{"formula": "α-Fe", "measured": "C11 = 237 GPa (α, single crystal), C12 = 135 GPa (α, single crystal, 298 K), C44 = 116 GPa (α (ferrite), single crystal)", "xc": "GGA-PBE", "C11 [GPa]": 268.5, "C12 [GPa]": 143.9, "C44 [GPa]": 97.11}
{"formula": "AgPt7", "sg": "Fm-3m", "xc": "GFN1-xTB (tight binding)", "C11 [GPa]": 196.0, "C12 [GPa]": 180.2, "C44 [GPa]": -1.82}
{"formula": "Pd2AuAg", "sg": "Fm-3m", "xc": "PET-MAD-S 1.6 (machine-learned potential)", "C11 [GPa]": 122.8, "C12 [GPa]": 131.7, "C44 [GPa]": 78.48}
{"formula": "B2 TiRh", "sg": "Pm-3m", "xc": "GGA-PBE", "remark": "doubtful: the cell is unstable against strain in DFT", "C11 [GPa]": 146.3, "C12 [GPa]": 209.3, "C44 [GPa]": 60.26}
{"formula": "bcc Nb", "measured": "C11 = 247 GPa (bcc), C12 = 134.5 GPa (bcc), C44 = 28.7 GPa (bcc, 298 K)", "xc": "PET-OMat-S (machine-learned potential)", "C11 [GPa]": 219.5, "C12 [GPa]": 144.9, "C44 [GPa]": -7.57}
{"formula": "face-centered cubic Ni", "measured": "C11 = 246.5 GPa (cubic, single crystal, 298 K), C12 = 150.8 GPa (fcc), C44 = 124.7 GPa (cubic, single crystal, 298 K), Poisson's ratio = 0.31 (fcc), longitudinal speed of sound = 5600 m/s (298 K), transverse speed of sound = 3000 m/s, or 3 km/s (298 K)", "xc": "GGA-PBE", "C11 [GPa]": 277.4, "C12 [GPa]": 158.8, "C44 [GPa]": 130.0, "Hill-averaged Poisson ratio": 0.294, "aggregate compressional wave velocity V_P [km s⁻¹]": 6.015, "speed of sound (shear waves, polycrystal) [km s⁻¹]": 3.251}
{"formula": "HfMoCN", "sg": "R3m", "xc": "PET-OMat-S (machine-learned potential)", "C11 [GPa]": 295.1, "C12 [GPa]": 184.7, "C13 [GPa]": 107.0, "C33 [GPa]": 253.8, "C44 [GPa]": -126.1}
{"formula": "bcc Ru", "xc": "r²SCAN", "remark": "doubtful: the cell is unstable against strain in DFT", "C11 [GPa]": 62.02, "C12 [GPa]": 430.8, "C44 [GPa]": 188.0}
{"formula": "GaBAsSb", "sg": "P3m1", "xc": "GGA-PBEsol", "remark": "doubtful: the cell is unstable against strain in DFT", "C11 [GPa]": 130.1, "C12 [GPa]": 62.91, "C13 [GPa]": 42.92, "C33 [GPa]": 71.47, "C44 [GPa]": -19.26}
{"formula": "tetragonal LaOF", "sg": "P4/nmm", "xc": "PET-OMat-S+D3(BJ) (machine-learned potential)", "remark": "doubtful: the cell is unstable against strain in DFT", "C11 [GPa]": 133.4, "C12 [GPa]": 22.85, "C13 [GPa]": 67.67, "C33 [GPa]": 164.8, "C44 [GPa]": -3.36}
{"formula": "GaAlAg4La2", "sg": "R-3m", "xc": "PET-MAD-S 1.6 (machine-learned potential)", "C11 [GPa]": 61.84, "C12 [GPa]": 75.27, "C13 [GPa]": 60.28, "C33 [GPa]": 100.1, "C44 [GPa]": 4.74}
{"formula": "InBN2", "sg": "P-6m2", "xc": "DFT-LDA", "remark": "doubtful: the cell is unstable against strain in DFT", "C11 [GPa]": -2346, "C12 [GPa]": 2980, "C13 [GPa]": 83.27, "C33 [GPa]": 44.80, "C44 [GPa]": 44.37}
{"formula": "Ag5FCl4", "sg": "I4/mmm", "xc": "PET-MAD-S 1.6 (machine-learned potential)", "C11 [GPa]": 50.65, "C12 [GPa]": 35.41, "C13 [GPa]": 38.99, "C33 [GPa]": 72.80, "C44 [GPa]": -1.78}
{"formula": "Pt4SiGe3", "sg": "R3", "xc": "MACE-MPA-0 (machine-learned potential)", "C11 [GPa]": 137.9, "C12 [GPa]": 137.6, "C13 [GPa]": 141.8, "C33 [GPa]": 168.3, "C44 [GPa]": 40.66}
{"formula": "PbCdSe2", "sg": "P-4m2", "xc": "GGA-PBEsol", "remark": "doubtful: the cell is unstable against strain in DFT", "C11 [GPa]": 51.49, "C12 [GPa]": 31.49, "C13 [GPa]": 39.86, "C33 [GPa]": 53.65, "C44 [GPa]": -16.60}
{"formula": "SnPF", "sg": "P-6m2", "xc": "PET-MAD-S 1.6 (machine-learned potential)", "C11 [GPa]": 118.0, "C12 [GPa]": 108.1, "C13 [GPa]": 55.24, "C33 [GPa]": 111.1, "C44 [GPa]": -22.62}
{"formula": "Al2NiNb", "sg": "I4/mmm", "xc": "GGA-PBE", "remark": "doubtful: the cell is unstable against strain in DFT", "C11 [GPa]": 184.9, "C12 [GPa]": 94.19, "C13 [GPa]": 116.5, "C33 [GPa]": 202.0, "C44 [GPa]": -23.61}
{"formula": "Fe3Co2Ni", "sg": "P-3m1", "xc": "SevenNet-0 (machine-learned potential)", "C11 [GPa]": 163.3, "C12 [GPa]": 79.35, "C13 [GPa]": 50.09, "C33 [GPa]": 206.3, "C44 [GPa]": 18.61}
{"formula": "Au", "sg": "I4/mmm", "xc": "SevenNet-l3i5 (machine-learned potential)", "C11 [GPa]": 111.5, "C12 [GPa]": 120.3, "C13 [GPa]": 121.7, "C33 [GPa]": 217.9, "C44 [GPa]": 22.11}
{"formula": "Rh2CrO4", "sg": "Fd-3m", "xc": "MACE-MPA-0 (machine-learned potential)", "C11 [GPa]": 109.8, "C12 [GPa]": 172.6, "C44 [GPa]": 4.55}
{"formula": "ZnCaSeTe", "sg": "R3m", "xc": "GGA-PBEsol", "C11 [GPa]": 54.22, "C12 [GPa]": 30.49, "C13 [GPa]": 29.61, "C33 [GPa]": 67.14, "C44 [GPa]": -2.22}
{"formula": "BaHgF4", "sg": "R-3m", "xc": "GGA-PBEsol", "C11 [GPa]": 79.19, "C12 [GPa]": 79.43, "C13 [GPa]": 66.28, "C33 [GPa]": 109.1, "C44 [GPa]": 23.39}
{"formula": "Ru3NiSi8", "sg": "Pm-3m", "xc": "MACE-MPA-0 (machine-learned potential)", "C11 [GPa]": 156.1, "C12 [GPa]": 171.3, "C44 [GPa]": 32.57}
{"formula": "Y2Se2Te", "sg": "I-4m2", "xc": "PET-MAD-S 1.6+D3(BJ) (machine-learned potential)", "C11 [GPa]": 68.02, "C12 [GPa]": 32.10, "C13 [GPa]": 37.35, "C33 [GPa]": 105.8, "C44 [GPa]": -14.25}
{"formula": "Ag5FBr4", "sg": "I4/mmm", "xc": "GFN1-xTB (tight binding)", "C11 [GPa]": 66.83, "C12 [GPa]": 46.03, "C13 [GPa]": 38.08, "C33 [GPa]": 74.63, "C44 [GPa]": -8.95}
{"formula": "InCaRbP2", "sg": "P-4m2", "xc": "GGA-PBE", "C11 [GPa]": 46.14, "C12 [GPa]": 17.43, "C13 [GPa]": 8.94, "C33 [GPa]": 35.39, "C44 [GPa]": -2.80}
{"formula": "V8NiCo3", "sg": "Pm-3m", "xc": "PET-OMat-S (machine-learned potential)", "C11 [GPa]": 185.3, "C12 [GPa]": 142.9, "C44 [GPa]": -9.81}
{"formula": "SnSrNa2S4", "sg": "I-42m", "xc": "PET-MAD-S 1.6 (machine-learned potential)", "C11 [GPa]": 64.89, "C12 [GPa]": 10.74, "C13 [GPa]": 18.09, "C33 [GPa]": 53.88, "C44 [GPa]": 7.85}
{"formula": "Al3NAsSb", "sg": "P3m1", "xc": "r²SCAN", "remark": "doubtful: the cell is unstable against strain in DFT", "C11 [GPa]": 22.60, "C12 [GPa]": 132.9, "C13 [GPa]": 52.81, "C33 [GPa]": 183.3, "C44 [GPa]": 28.75}
{"formula": "B2 RuTa", "xc": "GGA-PBEsol", "remark": "doubtful: the cell is unstable against strain in DFT", "C11 [GPa]": 141.0, "C12 [GPa]": 336.5, "C44 [GPa]": 91.70}
{"formula": "PbHgSe2", "sg": "P3m1", "xc": "MACE-MPA-0 (machine-learned potential)", "remark": "doubtful: the cell is unstable against strain in DFT", "C11 [GPa]": 35.12, "C12 [GPa]": 20.08, "C13 [GPa]": 22.38, "C33 [GPa]": 33.69, "C44 [GPa]": -2.58}
{"formula": "LiTaN2", "sg": "R-3m", "xc": "MACE-MPA-0+D3(BJ) (machine-learned potential)", "C11 [GPa]": 332.6, "C12 [GPa]": 94.14, "C13 [GPa]": 36.23, "C33 [GPa]": 292.6, "C44 [GPa]": -25.48}